Computed values

| Compound | Symmetry | System | Functional | Remark | Result |
|---|---|---|---|---|---|
| diffusion of the Ta vacancy along the (10-12) twin boundary in WC-type TaN | - | - | PBEsol | not checked against measurements; the defect probably lies lower away from the boundary | segregation energy relative to the same defect in bulk TaN (negative = favourable) -0.34 eV |
| gallium antimonide (GaSb) | F4̄3m | (001)[110] shear loading, all other σij = 0 | r2SCAN | - | lowest Christoffel eigenvalue ρv² over all propagation directions at 24.5% shear strain 9.5 GPa |
| the gas-phase abstraction SiH(N(CH3)2)3 + CH3 → SiH(N(CH2)(CH3))(N(CH3)2)2 + CH4 | - | - | r2SCAN-D4//ωB97X-D3(BJ) | the same calculation in ωB97M-V missed its lab check on activation energies | activation enthalpy ΔH‡ at 298 K for the doublet pathway from isolated reactants 15.1 kJ/mol |
| Si(100)-(2×1):H (one H per dimer atom) | - | reaction Si-H* + Si(OEt)4 → Si-OEt* + SiH(OEt)3 (ligand's swap with surface hydrogen), slab area 1.18 nm² per cell | r2SCAN+rVV10 | not checked against measurements | reactant Ead (negative for exothermic adsorption) -0.58 eV; final-state energy with the by-product desorbed, referenced to the isolated reactants 0.41 eV; net energy change from isolated reactants to isolated products at the most favorable site examined 0.34 eV; energy change on going from infinitely separated reactants to surface-bound products, before any desorb -0.06 eV; desorption energy E_des of the gaseous product 0.47 eV |
| Hf(CH3O)(MeCp)2(NH2) adsorbed on Hf/N-terminated HfN(100) | - | - | rev-vdW-DF2 | - | smallest bond length between Hf of the adsorbate and N of the surface 2.24 Å; shortest hafnium-hafnium bond from adsorbate to surface 3.19 Å; smallest bond length between C of the adsorbate and Hf of the surface 2.65 Å; smallest bond length between O of the adsorbate and Hf of the surface 2.17 Å; smallest bond length between N of the adsorbate and Hf of the surface 2.24 Å; maximum C-C bond length within the adsorbate 1.50 Å |
| α-cristobalite SiO2(101) with 4.9 single silanols per nm² | - | band of the O-O stretch of OH bonded to Hf and O (one mode per cell) at the reacting site after the step O-HfCl3* + H2O2 → O-HfCl2(OOH)* + HCl (earlier: HfCl4 binds at O-H and loses Cl as HCl), 1.6 nm² cell | PBEsol | not checked against measurements; the product may have lower forms | infrared band strength per cell for out-of-plane polarisation 28 km/mol |
| intermediate of the gas-phase ligand exchange Co(Me-amd)2 + SiH2Cl2 → Co(Me-amd)Cl + SiH2ClN(C(CH3)(NCH3))(CH3) | - | quartet, with both the old and the new bonds; Me-amd: N,N'-dimethylacetamidinate | ωB97X-D3(BJ) | - | entropy difference ΔS vs. free reactants (298 K, 1 bar) -199.0 J/(mol K); cobalt–silicon interatomic distance for the additional bond joining the reactants 2.62 Å; Mayer bond order (MBO) of the additional Co–Si bond linking the reactants 0.21; cobalt–hydrogen interatomic distance for the additional bond joining the reactants 1.87 Å; Mayer bond order (MBO) of the additional Co–H bond linking the reactants 0.24; net charge of the first reactant fragment from Hirshfeld population analysis 0.20 e |
| interstitial carbon near the interface between amorphous HfO₂ and the underlying amorphous InGaZn₄O₇ | - | 1.1 Å into the amorphous InGaZn4O7 from interface 2, bonded to 3 O at charge +4, bonded to 1 In + 2 O at charge 0 | HISS | one site in one model; one charge is only metastable; not converged with the cell's size; an unsure charge correction; its depth differs with its charge; the same calculation in HSE06 missed its lab check | Fermi level above the amorphous InGaZn₄O₇ VBM at which charge states +4 and +3 have equal formation energy 4.95 eV |
| aqueous cleavage of the Si-O bond of Si(CH3)2-O in the ring Si(CH3)2O(SiH2O) (a cluster model of a low-k organosilicate) by water (helped by H3PO4) | - | 3 extra explicit H2O, [etchant] = 1 M, associative pathway | ωB97M-V/C-PCM//B3LYP-D4 | this method missed its lab check; the change with temperature is unreliable | log₁₀(k_TST/s⁻¹) per bond (80 °C, [etchant] = 1 M) 2.9; log₁₀(k_TST/s⁻¹) per bond (160 °C, [etchant] = 1 M) 2.9 |
| S at the (202̄1)[12̄10] symmetric tilt grain boundary in hcp Ru | - | solute concentration per unit boundary area: 1.39 nm⁻² | RPBE | the same calculation in r2SCAN missed its lab check | energy change on moving the solute from its most stable bulk Ru site to the most stable segregation site (negative if bound) -1.43 eV |
| solid Os(CO)4Cl2 | - | molecular crystal, space group C2/c, 2 formula units per primitive cell | rev-vdW-DF2 | this method missed its lab check on differences between like compounds; probably too high, as the crystal has no thermal expansion or disorder | sublimation entropy ΔS_sub at 298 K and 1 bar 206 J/(mol K) |
| HfZrO4 | Pc | C on O's site next to Si on Hf's site, polar orthorhombic phase, Hf and Zr in alternate (001) planes, charge +1, spin 1/2, on the O site with 2 Hf and 1 Zr at a mean 2.11 Å, about C1 symmetry, nucleus: O with 1 Si at 1.66 Å and 2 Zr at 2.10 to 2.20 Å, 2.76 Å from the atom with the most spin | r2SCAN on HSE06 geometries | - | ¹⁷O quadrupole coupling constant -2.18 MHz; Voronoi spin population of the atom 0.029 electrons |
| outward B diffusion at stepped Rh(211) | - | B areal density 1.4 nm⁻², from the energetically preferred site 2.15–4.3 Å below the surface to that in the top 2.15 Å | rev-vdW-DF2 | not checked against measurements | overall activation barrier Ea (not ZPE-corrected) 1.88 eV; shift in activation energy due to zero-point vibrations -0.04 eV; frequency factor at 300 °C 1e+13 s⁻¹ |
| gaseous SiCl2(OMe) | - | name: dichloro(methoxo)silicon | binary-encounter-Bethe (BEB) theory on G0W0 levels//ωB97X-D3(BJ) | this method missed its lab check | total electron-impact ionization cross section at the peak 14.2 Å² |
| alpha-Al2O3 | R-3c | C on O's site next to Cl on O's site, in its lowest form at each charge | DD-r2SCAN | not checked against measurements | (0/+) defect level above the top of the valence band 4.52 eV; ∂(ε(+1/0) − E_VBM)/∂P 8 meV/GPa; pressure dependence of the (+1/0) level depth below EC, d(EC − ET)/dP 42 meV/GPa |
| perovskite-type GdScO₃ | - | (110) film, biaxial ε∥ = -2%, SG Pnma, pc axes a ≤ b | r2SCAN+rVV10 | this method missed its lab check; r2SCAN+rVV10 missed a lab check of how strain shifts anatase's soft mode | soft TO mode frequency for E ∥ a 172 1/cm; frequency of the soft mode polarized along b 172 1/cm; soft-mode frequency ωs in the c direction 131 1/cm; relative contribution of the soft mode to the lattice dielectric constant along a 0.27; b-axis soft-mode contribution normalized to the b-axis ionic dielectric constant 0.27; c-axis soft-mode contribution normalized to the c-axis ionic dielectric constant 0.64 |
| Bi2O2Se | I4/mmm | (101) surface, anti-ThCr2Si2-type structure, 18.6 Å slab, relaxed in the 1×1 cell, cut between atomic planes 1.10 Å apart, with Bi outermost on both sides, for the Bi atom 2.18 Å below the outermost atom | r2SCAN | - | outward displacement from the ideal bulk position 0.22 Å; in-plane shift Δr∥ from the bulk lattice site 0.19 Å; QTAIM atomic charge 1.80 e; minimum Bi-O distance 2.153 Å |
| a-GaZnO (Ga:Zn = 1:2) | - | Zn atom (bonded to 4 O at 1.94 to 2.03 Å) (the higher in coupling of 2 such), defect-free, melt-quenched sample 5 | HSE06 on r2SCAN geometries | such values missed their lab check; a learned potential made the glass | nuclear quadrupole coupling constant C_Q of ⁶⁷Zn 21.1 MHz |
| bixbyite yttrium oxide | - | V_O–Ge_Y, charge -2, spin 1/2, on the Y site with 6 O at a mean 2.28 Å, about C1 symmetry, nucleus: Ge with 1 O at 1.93 Å and 1 Y at 2.94 Å, part of the defect and with the most spin | PBEsol on HSE06 geometries | the isotropic part lacks core polarization | isotropic hyperfine coupling A_iso of the ⁷³Ge nucleus -82.1 MHz; anisotropic ⁷³Ge hyperfine coupling constant b (A∥ = a + 2b) -28.1 MHz |
| non-crystalline GeSe₂ | - | one Kr atom, site of lowest insertion energy in one supercell, nearest atom of the unperturbed glass 3.57 Å from its center, tightest contact Kr–Se 3.72 Å | r2SCAN+rVV10 | not checked against measurements; a learned potential made the glass | energy of solution from the gas phase (negative if energetically favourable) -0.25 eV; solution-energy zero-point correction ΔE_ZPE 0.01 eV |
| amorphous In-Ga oxide (In:Ga = 3:1) | - | O atom (bonded to 4 In; 3.46 Å from the defect) at an O vacancy (charge 0; the missing O was bonded to 4 In; nearest metals In at 1.7 Å, In at 2.2 Å, In at 2.4 Å, In at 2.8 Å and In at 3.3 Å) | LAK on r2SCAN geometries | such values missed their lab check; a learned potential made the glass; it may ionize in a larger cell | oxygen-17 quadrupolar coupling C_Q 2.10 MHz |
| TiB2 | P6/mmm | F migration by the interstitial mechanism, in the slowest direction, along [001] | RPBE + harmonic transition-state theory on rescaled r2SCAN geometries and vibrations | not checked against measurements; most of the impurity would be trapped at vacancies, so a measured diffusivity would be lower | common logarithm of the diffusion constant in m² s⁻¹ at 100 °C -35.5; common logarithm of the diffusion constant in m² s⁻¹ at 400 °C -22.2; common logarithm of the diffusion constant in m² s⁻¹ at 800 °C -16.0; activation energy for diffusion from the Arrhenius slope at 400 °C 2.20 eV; log10 D0 (D0 in m²/s, T = 400 °C) -5.7 |
| InAl3As4 | P-43m | Ca on Al's site, an ordered alloy, with the pure elements as reservoirs | r2SCAN with HSE06 band edges | not converged with the cell's size; not checked against measurements | formation energy with the Fermi level at midgap 0.10 eV; most stable charge state with the Fermi level at midgap -1 e |
| Si-O bond-breaking step in wet etching of Ti silicate by aqueous HF (cluster model Si(OH)₃-OTi(OH)₃) | - | 3 extra explicit H2O, [etchant] = 1 M, associative pathway | LC-ωPBE-D3(BJ)/SMD//B3LYP-D4 | this method missed its lab check; the metal has fewer neighbors than in many solids, so may react far more easily than its film; the metal may hold too few waters; forms with a further bridge, which can be much lower, were left out | Δ‡G at 25 °C (greatest increase from the reactants or any preceding local minimum) 40.2 kJ/mol; log₁₀(k_TST/s⁻¹) per bond (25 °C, [etchant] = 1 M) 5.8 |